crystal	symmetry	system	method	remark	result
rhombohedral CGa4Cl6O	R3m, rhombohedral	at 1 gigapascals	rVV10	-	calculated band-gap energy 2.38 eV
tetragonal CrHfPt6	P4/mmm, tetragonal	-	GGA-PBEsol	-	volume per atom 15.2 A^3/atom
Sr5Bi2OTe	P4/mmm	at 4.5 GPa	HSE06 hybrid DFT	-	calculated band-gap energy 1.22 eV
Ir7Ni	Fm-3m	-	r2SCAN meta-GGA	-	D(E) averaged from about 0.2 eV below to about 0.2 eV above EF 0.804 states/eV per atom; spin polarisation of the electronic states near the Fermi level -9.11 %; largest atomic spin magnetic moment 1.094 Bohr magnetons
monoclinic MgCd2Te3	Cc, monoclinic	uniaxial strain ε = -0.5% along [010]	EV93	-	calculated direct gap Eg,dir 1.818 eV
Fe2PdPtTe8	C2/m	+2% biaxial strain in the (001) plane	GGA-PBEsol	doubtful	shortest Te–neighbor distance in the first coordination shell 2.544 Å
triclinic KHSO3	P-1, triclinic	using the KHSeO3 cell parameters	HSEsol	-	calculated direct gap Eg,dir 6.425 eV
Ba2Ti2O5	Pmmm	-	r2SCAN meta-GGA	-	D(E) averaged from about 0.2 eV below to about 0.2 eV above EF 0.306 states/eV per atom; largest atomic spin magnetic moment 0.271 Bohr magnetons
trigonal Ti5Ir7	P-3m1, trigonal	-	SevenNet-l3i5 (machine-learned potential)	-	formation enthalpy -0.58 eV/atom
orthorhombic Ga7N3As3Sb	Imm2, orthorhombic	-	GGA-PBEsol	-	formation enthalpy -0.11 eV/atom
Hg5STe4	Imm2	+2% biaxial strain in the (010) plane	PET-OMAD-S (machine-learned potential)	-	volume per atom 33.2 A^3/atom
tetragonal Sc4FePt	P4/mmm, tetragonal	-	DFT-LDA	-	spectral reflectance at 589 nm 49.36 %; refractive index at 589 nm 2.575; extinction coefficient κ (λ = 589 nm) 2.750; refractive index at 193 nm 1.083; extinction coefficient κ (λ = 193 nm) 2.247